Simulation summary

NiZrSi (Pnma, No. 62), neutral phosphorus at an interstitial site, 24-atom host supercell by AM05 → density of states within about 0.4 eV of the Fermi level 0.500 states/eV per atom
Sc2MgSe4 spinel by PBEsol → birefringence (extraordinary less ordinary index) 0.000
Si7C (Pm, No. 6), silicon-site magnesium (site 2 of 7), 1 of 28 replaced by HSE06 → density of states within about 0.4 eV of the Fermi level 0.088 states/eV per atom
thortveitite (Sc2Si2O7) (C2/m) by r2SCAN → mean distance from Sc to its 6 nearest neighbours 2.131 Å
HgZn3O4 (Pmn21), Se substituting for O (site 2 of 3), 1 in 16 by M06-2X (remark: doubtful) → calculated widest gap near the Fermi level 4.059 eV, calculated gap between filled and empty levels 4.059 eV
Mn2CaNP, (100) thin film, approximately 7 Å thick, indexed in the ordered unit cell, with Fe on the outermost Mn sites by r2SCAN (remark: doubtful) → work function 3.64 eV
Hg3Cd2S3Se2 (Imm2, No. 44), selenium-site arsenic (site 2 of 2), 1 of 6 replaced by TM (remark: doubtful: it includes the strain energy of another functional's geometry) → substitution energy 1.70 eV
MgCu4Bi (F-43m), Sn substituting for Bi, 25% Sn by r2SCAN → lattice constant a 7.118 Å, mean distance from the doped site to its 16 nearest neighbours 2.942 Å, change in volume per atom -1.810 %
Zn2Cs2STe2 (C2/m, No. 12), (010) surface, t_film = 11.0 Å by OFR2 → ionization energy 4.35 eV
InZr4GeN2 (P-6m2, No. 187), neutral germanium antisite on the indium site, 32-atom host supercell by MVS → density of states within about 0.4 eV of the Fermi level 0.427 states/eV per atom
PtNb2 (P4/nmm, No. 129) by HISS → density of states within about 0.4 eV of the Fermi level 0.629 states/eV per atom
GaZn2Pt3Zr3 (Amm2, No. 38) by PET-MAD-S 1.6 (machine-learned potential) → formation energy -0.98 eV per atom
Au2NiLa2 (C2/m, No. 12), (001) surface, t_film = 10.5 Å by HSE06 → density of states within about 0.2 eV of the Fermi level 0.706 states/eV per atom
Ge2SbTe3 (P2_1/m, No. 11) by HSE06 → calculated band gap 0.00 eV
Nb4W3Mo4, (110) film, about 9 Å thick (on the ordered crystal's own axes), with Ta for the outermost W by r2SCAN → work function 4.24 eV
Sr2RhPtN (P4/mmm), O substituting for N, 25% O by vdW-DF3-opt1 → density of states within about 0.4 eV of the Fermi level 0.364 states/eV per atom